Calculated properties

## LaCa2CP (P4mm), biaxially strained by -1.5% in the (001) plane
DFT-r2SCAN results
volume: 25.3 Å3/atom

## Ge15Si (P3m1), biaxially strained by +2.4% in the (0001) plane
GFN1-xTB (tight binding) results
volume: 25.0 Å3/atom

## L12 Ni3Pt (Pm-3m)
MS2 results
volume: 11.7 Å3/atom

## Ge7Si (R3)
GFN1-xTB (tight binding) results
volume: 22.2 Å3/atom